ferroelectric orthorhombic HfO$_2$, La$_{Hf}$–F$_{O}$, charge -1, spin 1/2, on the O site with 3 Hf at a mean 2.10 Å, about C1 symmetry, nucleus: La with 7 O at 2.20 to 2.77 Å and 1 F at 2.47 Å, part of the defect, 3.82 Å from the atom with the most spin by PBEsol on HSE06 geometries (remark: this charge is never the stable one; the electron may be partly the host's own) -> net spin on the atom (in its Voronoi cell) 0.006 electrons